Computed values

r²SCAN gives cubic Cu2GaHf in Fm-3m, cubic a magnetic moment of 0.00 μ_B/atom.
r²SCAN gives hexagonal Hf3In3Ir2 in P-62m, hexagonal a magnetic moment of 0.00 μ_B/atom.
GGA-PBEsol gives CeAu2In in Fm-3m (remark: the magnetic order is undecided) a magnetic moment of 0.14 μ_B/atom.
r²SCAN predicts that cubic Nb6OsPt in Pm-3, cubic has a magnetic moment of 0.00 μ_B/atom.
r²SCAN predicts that monoclinic Mo10O30Tl3 in C2/m, monoclinic has a magnetic moment of 0.00 μ_B/atom.
r²SCAN gives rhombohedral Cu6Pd in R-3m, rhombohedral a magnetic moment of 0.00 μ_B/atom.
r²SCAN+rVV10 gives orthorhombic AsSc3Se2 in Immm, orthorhombic a magnetic moment of 0.00 μ_B/atom.
r²SCAN gives orthorhombic HgLi2O4Si in Pmn21, orthorhombic a magnetic moment of 0.00 μ_B/atom.